First-principles data

| formula | space group | theory | remark | result |
|---|---|---|---|---|
| InAlPSb | R3m | PBEsol | - | formation energy -0.2 eV per atom |
| Nb2Si | I4/mcm | r2SCAN | - | formation energy -0.6 eV per atom |
| Na2CdZn3AlGaTe8 | P1 | PBEsol | - | formation energy -0.5 eV per atom |
| CoSi | C2/m | r2SCAN | - | d_min(Co–any atom) 2.305 Å |
| Al2Co3RhNi2 | Fmmm | PBEsol | - | D(E) averaged from about 0.4 eV below to about 0.4 eV above EF 1.238 states/eV per atom; degree of spin polarisation around EF -52.15 %; polycrystalline shear modulus in the Voigt-Reuss-Hill approximation 71.94 GPa; Young's modulus (Voigt–Reuss–Hill average) 192.5 GPa; largest normal-mode wavenumber at the simulation cell's Brillouin-zone center 371.8 cm^-1; max. atomic spin moment ms 1.422 μ_B |
| La3Ga | I4/mmm | HSE06 | - | D(E) averaged from about 0.2 eV below to about 0.2 eV above EF 1.084 states/eV per atom; mean Fermi velocity ⟨vF⟩ 4.262 10⁵ m/s |
| cesium hexafluoroiodate(V) | R-3m | PBEsol | - | static dielectric constant ε0 8 |
| Sr2AuSb | Amm2 | HSE06 | doubtful: it includes the strain energy of another functional's geometry | formation energy -0.9 eV per atom |